Computed values

Ca3Ir(CN)3 [P63/m, No. 176] / r²SCAN shifted to the HSE06 gap / RI (long-wavelength limit) 2.55 / clamped-ion dielectric permittivity ε(∞) 6.48 / n at 589 nm 2.93 / static electronic birefringence 0.602 / birefringence Δn at 589 nm 0.972 / energy at which direct absorption first reaches 1 per micrometre 2.30 eV